DFT results

Within r²SCAN, Ca2Pt2Zn (space group C2/c) is found to have a worst-axis ρ0λ of 35.3 ×10⁻¹⁶ Ω m².
BiCrHfO6 (bismuth chromium hafnium oxide) (space group P42nm) was studied in r2SCAN+U, where its average Bader volume of Bi equals 12.6 Å3, its average Bader volume of Cr equals 7.9 Å3, its average Bader volume of Hf equals 10.0 Å3 and its average Bader volume of O equals 13.1 Å3.
Within r2SCAN+rVV10, PtPbH2F8 (space group C2/m) is found to have a n(Pb 6s) per atom summed over filled states of 1.9, a barycentre of the filled part of the Pb 6s band referenced to the valence band edge Ev of -5.72 eV, a n(Pb 6p) per atom summed over filled states of 0.6, a barycentre of the filled part of the Pb 6p band referenced to the valence band edge Ev of -4.50 eV, a n(Pt 5d) per atom summed over filled states of 7.4 and a barycentre of the filled part of the Pt 5d band referenced to the valence band edge Ev of -3.42 eV.
BiFe2PaO8 (space group I-4m2) was studied in r2SCAN+U, where its magnetic moment at the Pa site equals 0.07 Bohr magnetons.
ScTiTaO6 (scandium titanium tantalum oxide) (space group P42nm) was studied in r²SCAN, where its density of states effective mass for electrons equals 7.5 m0, its effective DOS Nc (T = 300 K) equals 5.1e+20 cm^-3, its energy distance from the lowest conduction band to the next equals 0.12 eV, its effective mass of a hole (m*h) equals 2.1 m0, its mh* (DOS) equals 2.1 m0 and its effective DOS Nv (T = 300 K) equals 7.7e+19 cm^-3.
ThCu3Al2 (space group Cmmm) was studied in r²SCAN, where its unscreened Drude plasma energy equals 4.27 eV, its minimum Drude plasma frequency over polarization directions equals 4.04 eV, its energy of the lowest plasmon mode equals 14.95 eV, its plasmonic figure of merit −ε′/ε″ at 633 nm equals 0.08, its solar-weighted absorptance of an optically thick sample equals 39 % and its T_vis of a 10 nm film equals 18 %.
Na3AgCl4 (space group I4/mmm) was studied in r²SCAN, where its Ag–Cl nearest-neighbor distance equals 2.79 Å and its Na–Cl nearest-neighbor distance equals 2.79 Å.
C13H16O4S2 (space group P21) was studied in r2SCAN+rVV10 shifted to the HSE06 gap, where its RI at 589 nm (vibration direction 47° from a) equals 1.65, its real part of the refractive index for E ∥ b at 589 nm equals 1.71 and its n (λ = 589 nm, E at 33° to c) equals 1.83.